Simulation summary

[HSE06] orthorhombic HfO2 in No. 29, Y-Zr pair (Y_Hf–Zr_Hf), charge +1, spin 1, about C1 symmetry, nucleus: O with 3 Hf at 2.06 to 2.30 Å and 1 O at 2.31 Å, 2.81 Å from the atom with the most spin (remark: the electron may be partly the host's own): ¹⁷O A_iso = -23.0 MHz, axial component of the ¹⁷O hyperfine tensor, (A∥ − A_iso)/2 = -28.7 MHz, electric quadrupole interaction constant eQV_zz/h of O-17 = -5.96 MHz, EFG asymmetry parameter η = 0.37, Voronoi spin population of the atom = 0.353 electrons, integrated s spin density inside the atomic PAW sphere = 0.008 electrons
[r2SCAN on HSE06 geometries] θ-Al2O3, F-F pair (F_O–F_O), charge +1, spin 1/2, on the O site with 3 Al at a mean 1.83 Å and the O site with 3 Al at a mean 1.79 Å, about C1 symmetry, nucleus: O with 3 Al at 1.76 to 1.88 Å, 3.07 Å from the atom with the most spin (remark: this charge is never the stable one; in a test radical the isotropic part was over 25% off the all-electron value): ¹⁷O A_iso = -35.3 MHz, axial component of the ¹⁷O hyperfine tensor, (A∥ − A_iso)/2 = -4.71 MHz